formula, symmetry, case, method, remark, result
4H-SiC, P63mc, "Cl on C's site, in its lowest form at each charge", r2SCAN, the spin is unsure; not checked against measurements, "lowest principal value of the elastic dipole (positive if it expands the crystal) (charge +1, Fermi level at the valence band top) 11.5 eV; middle principal value of the elastic dipole (positive if it expands the crystal) (charge +1, Fermi level at the valence band top) 17.7 eV; highest principal value of the elastic dipole (positive if it expands the crystal) (charge +1, Fermi level at the valence band top) 22.0 eV"
monoclinic hafnium dioxide, -, "iridium interstitial (Ir_i), lowest-energy configuration for each charge state", r2SCAN, the supercell may bias an open shell's anisotropy; not checked against measurements, "lowest principal value of the elastic dipole (positive if it expands the crystal) (charge +2, Fermi level at the valence band top) 4.9 eV; middle principal value of the elastic dipole (positive if it expands the crystal) (charge +2, Fermi level at the valence band top) 14.8 eV; highest principal value of the elastic dipole (positive if it expands the crystal) (charge +2, Fermi level at the valence band top) 19.2 eV"